Crystal & Symmetry & System & Theory & Remark & Result \\
\hline
Zn$_2$TiO$_4$ (zinc orthotitanate) & Fd$\bar{3}$m, #227 & neutral titanium vacancy, 28-site supercell, all Δμ = 0 relative to the elemental phases & PET-OMat-S (machine-learned potential) & - & E$_f$ 13.16 eV \\
Sc2SbBi & Pbcm & (010) surface, 7.2 Å film & HSE & - & computed energy gap 0.00 eV \\
TiTaMn & I4mm, #107 & - & HISS & - & D(E) averaged from about 0.2 eV below to about 0.2 eV above E$_F$ 0.606 states/eV per atom; mean Fermi speed 3.823 10⁵ m/s \\
BaAg$_2$VSe$_4$ & I222, #23 & - & SevenNet-l3i5 (machine-learned potential) & - & cell volume per atom 27.5 Å³/atom \\
KAuS$_3$(001) surface & C2/c, #15 & 10.3-Å-thick slab & GGA-PBEsol & - & surface formation energy 0.11 J/m² \\
Mo$_2$CoAl$_9$ & P1, #1 & neutral cobalt-on-aluminum antisite (site 1 of 5), 36-site supercell, all Δμ = 0 relative to the elemental phases & PET-OMat-S (machine-learned potential) & - & E$_f$ 0.04 eV \\
Ti$_2$Co$_3$Al(100) surface & Cmmm, #65 & 8.2-Å-thick slab & r²SCAN & doubtful & vacuum work function 4.53 eV \\
Cs2AgRhF6 & Fm-3m & (110) surface, 9.3 Å film & GGA-PBEsol & - & ionization potential (IP) 4.98 eV \\